First-principles data

Formula & Space group & System & Functional & Result \\
\hline
Hg$_2$In (100) & I4/mmm & 7.3 Å thin film & PBEsol & avg. NN distance r$_{NN}$ 3.035 Å; separation of the film's two opposite outermost atomic planes 5.388 Å; separation of the closest pair of atoms 2.995 Å \\
Pd$_3$Zn (0001) & P6$_3$/mmc & 4.5 Å thin film & PBE & avg. NN distance r$_{NN}$ 2.680 Å; separation of the film's two opposite outermost atomic planes 2.259 Å; separation of the closest pair of atoms 2.680 Å \\
sodium bismuth fluoride (NaBiF4) & #166 & (11-20) surface plane, 8.2 Å film & PBE & avg. NN distance r$_{NN}$ 2.262 Å; separation of the film's two opposite outermost atomic planes 6.365 Å; separation of the closest pair of atoms 2.221 Å \\
Zr$_2$PtZn (110) & P4mm & 7.1 Å thin film & PBEsol & avg. NN distance r$_{NN}$ 2.705 Å; separation of the film's two opposite outermost atomic planes 4.969 Å; separation of the closest pair of atoms 2.600 Å \\
rhombohedral BiAlO$_3$ (11$\bar{2}$0) & R3c & 8.0 Å thin film & PBEsol & avg. NN distance r$_{NN}$ 1.925 Å; separation of the film's two opposite outermost atomic planes 7.370 Å; separation of the closest pair of atoms 1.779 Å \\
WC-type MoP (11$\bar{2}$0) & - & 4.9 Å thin film & PBE & avg. NN distance r$_{NN}$ 2.414 Å; separation of the film's two opposite outermost atomic planes 3.725 Å; separation of the closest pair of atoms 2.356 Å \\
Hf$_3$ZrSSe$_7$ & Cm & atomically thin sheet, 1 monolayer & PBE+D3(BJ) & avg. NN distance r$_{NN}$ 2.630 Å; thickness between the outermost atoms 3.188 Å; a-axis length 7.452 Å \\
InGaP$_2$ (11$\bar{2}$0) & P3m1 & 4.0 Å thin film & r2SCAN & avg. NN distance r$_{NN}$ 2.338 Å; separation of the film's two opposite outermost atomic planes 2.600 Å; separation of the closest pair of atoms 2.286 Å \\
Mg$_2$CdHgTe$_4$ (010) & Cm & 7.0 Å thin film & PBE & avg. NN distance r$_{NN}$ 2.789 Å; separation of the film's two opposite outermost atomic planes 5.121 Å; separation of the closest pair of atoms 2.749 Å \\
Ge$_2$SeS & - & atomically thin sheet & PBE & avg. NN distance r$_{NN}$ 2.463 Å; thickness between the outermost atoms 2.573 Å; a-axis length 5.772 Å; unit-cell parameter b 5.780 Å; avg. distance from Se to its 3 NNs 2.621 Å; avg. distance from S to its 3 NNs 2.468 Å \\
Ag$_3$As (0001) & P6$_3$/mmc & 4.8 Å thin film & PBE & avg. NN distance r$_{NN}$ 2.871 Å; separation of the film's two opposite outermost atomic planes 2.392 Å; separation of the closest pair of atoms 2.871 Å \\
Cd$_2$ZnTe$_3$ (110) & Cmc2$_1$ & 8.8 Å thin film & PBEsol & avg. NN distance r$_{NN}$ 2.657 Å; separation of the film's two opposite outermost atomic planes 8.247 Å; separation of the closest pair of atoms 2.560 Å \\
InGaN2 & R-3m & (010) surface, 9.5 Å film & PBE & avg. NN distance r$_{NN}$ 2.042 Å; separation of the film's two opposite outermost atomic planes 8.574 Å; separation of the closest pair of atoms 1.931 Å \\
Ta$_3$NbC$_4$ (110) & P4/mmm & 6.7 Å thin film & PBE & avg. NN distance r$_{NN}$ 2.165 Å; separation of the film's two opposite outermost atomic planes 4.691 Å; separation of the closest pair of atoms 2.092 Å \\
AuO2 & I41/amd & (001) surface, 11.8 Å film & PBEsol & avg. NN distance r$_{NN}$ 2.055 Å; separation of the film's two opposite outermost atomic planes 10.56 Å; separation of the closest pair of atoms 2.009 Å \\
CsI$_3$ (001) & Pnma & 10.5 Å thin film & r2SCAN & avg. NN distance r$_{NN}$ 3.152 Å; separation of the film's two opposite outermost atomic planes 10.03 Å; separation of the closest pair of atoms 2.825 Å \\